Calculations on Rb4HfBi2S (space group Pm) with HSE06 yield a calculated band gap of 0.39 eV.

With DD-r2SCANH with spin-orbit coupling, we obtain for BaYIO6 (space group P312) a calculated band gap of 5.87 eV.